Task: estimate the GGA-PBEsol result for a (100) slab of Zn2AgPd8 (C2/m, No. 12) (19.6 Å thick).
Answer: WF 4.79 eV

Task: estimate the r²SCAN+rVV10 result for a (11-20) slab of Al2CoTi (R-3m, No. 166) (8.3 Å thick).
Answer: WF 3.80 eV

Q: What does HSE06 give for a (110) slab of L21 InCu2Y (9.2 Å thick) (remark: doubtful: the cells may differ in a second way, such as a distortion that only some of them made, so their differences needn't come from the stated change)?
A: The WF is 3.88 eV.

Task: estimate the GGA-PBEsol result for the (110) surface of HfZr4C4N (I4/mmm) (9.3 Å film).
Answer: WF 3.63 eV

Q: What does HSE06 give for a (001) slab of TaZrO4 (P2_1/c, No. 14) (7.9 Å thick)?
A: The WF is 3.31 eV.

Task: estimate the r²SCAN result for a (110) film of PdAuIn2 (about 12 Å thick, with Ag for the outermost In).
Answer: WF 4.75 eV

Q: What does HSE06 give for a (11-20) slab of Ni2PdPt (R-3m, No. 166) (5.3 Å thick) (remark: doubtful)?
A: The WF is 4.46 eV.

Q: What does mBEEF give for a (110) slab of Al4ScY3 (P4/mmm, No. 123) (12.4 Å thick)?
A: The WF is 3.61 eV.

Task: estimate the HSE06 result for the (10-11) surface of MgCu2Zn4 (R-3m) (10.8 Å film) (remark: doubtful: the cells may differ in a second way, such as a distortion that only some of them made, so their differences needn't come from the stated change).
Answer: WF 4.16 eV

Q: What does HISS give for the (110) surface of Y5NiAu4 (P4/mmm) (9.9 Å film)?
A: The WF is 3.33 eV.

Task: estimate the HSE06 result for a (100) slab of MnSn2Te4 (C2/m, No. 12) (6.8 Å thick) (remark: doubtful).
Answer: WF 4.37 eV

Task: estimate the HISS+SOC result for a (10-10) film of Ti2Ge (thickness ≈ 12 Å, Ni substituted for the outermost Ti) (remark: doubtful: this k-mesh is coarse for a metal).
Answer: WF 5.13 eV

Q: What does LDA give for a (311) slab of Rh3Nb (Pm-3m, No. 221) (5.8 Å thick)?
A: The WF is 4.35 eV.

Q: What does GGA-PBEsol give for a (110) slab of B19 IrW (Pmma, No. 51) (5.9 Å thick)?
A: The WF is 4.71 eV.

Task: estimate the GGA-PBEsol result for the (11-20) surface of V4AuCuC2 (P-6m2) (5.8 Å film).
Answer: WF 4.12 eV

Task: estimate the mBEEF result for a (11-20) slab of Fe2LaSi (R3m, No. 160) (3.9 Å thick) (remark: doubtful).
Answer: WF 3.92 eV